Simulation summary

We ran optB88-vdW on Li2TeBr6 (P-31m) and found that its hole conductivity effective mass (directional harmonic mean) is 1.882 m_e, its Voigt–Reuss–Hill shear modulus is 9.89 GPa, its Young's modulus E in the Hill approximation is 25.05 GPa, its second-order elastic constant C11 is 41.32 GPa, its second-order elastic constant C12 is 10.99 GPa and its second-order elastic constant C13 is 8.28 GPa. We ran r2SCAN meta-GGA on monoclinic SnZn₃Se₂STe (Cm) (remark: doubtful) and found that its hole conductivity effective mass (directional harmonic mean) is 0.648 m_e. We ran DFT (PBEsol) on monoclinic ordered AgAlS₀.₅Te₀.₅Se (C2) and found that its hole conductivity effective mass (directional harmonic mean) is 0.315 m_e, its Voigt–Reuss–Hill shear modulus is 18.71 GPa, its Young's modulus E in the Hill approximation is 50.81 GPa, its maximum zone-centre vibrational frequency of the computational cell is 404.9 cm^-1, its formation energy referenced to the C2 phases of Ag₂Al₂STe₃ and Ag₂Al₂SSe₃ is 5.314 meV per atom and its Poisson's ratio (Hill) is 0.358. When trigonal SnSi₅ (P3m1) is calculated with SCAN (remark: doubtful: the gap is so narrow that the bands may be inverted), the hole conductivity effective mass (directional harmonic mean) is 0.197 m_e. We ran r2SCAN meta-GGA on rhombohedral Cs₃Sc₂AlSb₃H₃ (R3) (remark: doubtful) and found that its hole conductivity effective mass (directional harmonic mean) is 1.827 m_e. We ran DFT (PBEsol) on tetragonal K₂HgGeSe₄ (I4̄2m) (remark: doubtful) and found that its hole conductivity effective mass (directional harmonic mean) is 0.997 m_e. We ran r2SCAN meta-GGA on orthorhombic SrCaMgBiSb (Cmc2₁) and found that its hole conductivity effective mass (directional harmonic mean) is 0.218 m_e. We ran HSE06 hybrid DFT on cubic CaIn₂O₄ (Fd3̄m) (remark: doubtful) and found that its hole conductivity effective mass (directional harmonic mean) is 1.721 m_e. When orthorhombic PbTi₂O₅ (Pmmn) is calculated with r2SCAN meta-GGA, the hole conductivity effective mass (directional harmonic mean) is 1.551 m_e. We ran DFT (PBEsol) on NaMoAl2F6 (Fm-3m) (remark: doubtful) and found that its hole conductivity effective mass (directional harmonic mean) is 6.521 m_e. We ran LDA+SOC on triclinic GaPTe₂Se₂ (P1) and found that its hole conductivity effective mass (directional harmonic mean) is 0.309 m_e. When CsH2I (Pmmn) is calculated with PBEsol+D3(BJ) (remark: doubtful), the hole conductivity effective mass (directional harmonic mean) is 1.219 m_e. We ran AM05 on tetragonal Al₂Se₅ (I4/m) and found that its hole conductivity effective mass (directional harmonic mean) is 0.764 m_e. When monoclinic Hf₂H₄SeS₃ (Cm) is calculated with r2SCAN+D3(BJ) (remark: doubtful), the hole conductivity effective mass (directional harmonic mean) is 0.359 m_e. We ran r2SCAN+D3(BJ) on rhombohedral NaAg₂InCl₆ (R3) (remark: doubtful) and found that its hole conductivity effective mass (directional harmonic mean) is 2.721 m_e. We ran DFT (PBEsol) on triclinic CsSiTe₃ (P1̄) (remark: doubtful) and found that its hole conductivity effective mass (directional harmonic mean) is 0.878 m_e. We ran DFT (PBEsol) on cubic NbRuAs (F4̄3m) (remark: doubtful: the gap is so narrow that the bands may be inverted) and found that its hole conductivity effective mass (directional harmonic mean) is 0.610 m_e. We ran DFT (PBEsol) on tetragonal CdSc₂S₄ (P4̄2m) and found that its hole conductivity effective mass (directional harmonic mean) is 1.494 m_e, its Voigt–Reuss–Hill shear modulus is 10.02 GPa, its Young's modulus E in the Hill approximation is 26.91 GPa, its second-order elastic constant C11 is 37.97 GPa and its second-order elastic constant C12 is 27.62 GPa. When Pb3Mg3Se5Te (P3m1) is calculated with DFT (PBEsol), the hole conductivity effective mass (directional harmonic mean) is 1.148 m_e. When Na4AuI2Cl (P2/m) is calculated with mTASK (remark: doubtful), the hole conductivity effective mass (directional harmonic mean) is 1.064 m_e. We ran r2SCAN meta-GGA on SnN3Cl (P21/m) and found that its hole conductivity effective mass (directional harmonic mean) is 0.800 m_e. When monoclinic AgBO₂ (C2/c) is calculated with rev-vdW-DF2, the hole conductivity effective mass (directional harmonic mean) is 1.844 m_e, the Voigt–Reuss–Hill shear modulus is 24.57 GPa, the Young's modulus E in the Hill approximation is 67.00 GPa, the energy relative to the C2/m phase is -2.26 meV per atom and the Poisson's ratio (Hill) is 0.364. When B2CS (I-42d) is calculated with DFT (PBEsol), the hole conductivity effective mass (directional harmonic mean) is 0.334 m_e, the Voigt–Reuss–Hill shear modulus is 217.9 GPa, the Young's modulus E in the Hill approximation is 492.5 GPa, the second-order elastic constant C11 is 460.9 GPa and the second-order elastic constant C12 is 83.52 GPa. We ran r2SCAN+D3(BJ) on trigonal Cd₃Ga₃Te₂SeI₃ (P31m) and found that its hole conductivity effective mass (directional harmonic mean) is 0.375 m_e. We ran r2SCAN meta-GGA on orthorhombic Rb₂P₃N₃ (Fmmm) (remark: doubtful) and found that its hole conductivity effective mass (directional harmonic mean) is 0.563 m_e. We ran r2SCAN meta-GGA on triclinic Zn₄SeS₃Br₄ (P1) and found that its hole conductivity effective mass (directional harmonic mean) is 1.042 m_e. When Ca2AlNbO6 (Fm-3m) is calculated with AM05, the hole conductivity effective mass (directional harmonic mean) is 1.137 m_e, the Voigt–Reuss–Hill shear modulus is 107.0 GPa, the Young's modulus E in the Hill approximation is 268.4 GPa, the second-order elastic constant C11 is 334.6 GPa, the second-order elastic constant C12 is 106.0 GPa and the second-order elastic constant C44 is 102.3 GPa. We ran DFT-LDA on Li12SbAs3 (Pm-3m) and found that its hole conductivity effective mass (directional harmonic mean) is 0.326 m_e. When monoclinic YHSe₂ (P2₁/m) is calculated with GLLB-SC, the hole conductivity effective mass (directional harmonic mean) is 0.634 m_e. We ran r2SCAN+D3(BJ) on trigonal Lu₂H₂ClI₃ (P3m1) and found that its hole conductivity effective mass (directional harmonic mean) is 1.081 m_e. We ran HSE06 hybrid DFT on monoclinic KSeAsS (Cc) and found that its hole conductivity effective mass (directional harmonic mean) is 1.389 m_e, its Voigt–Reuss–Hill shear modulus is 3.85 GPa, its Young's modulus E in the Hill approximation is 10.31 GPa, its Poisson's ratio (Hill) is 0.340, its longitudinal wave speed cL in a polycrystal is 2.373 km/s and its aggregate shear-wave velocity VS is 1.169 km/s. When orthorhombic SbTaO₄ (Pnc2) is calculated with r2SCAN meta-GGA (remark: doubtful), the hole conductivity effective mass (directional harmonic mean) is 7.136 m_e.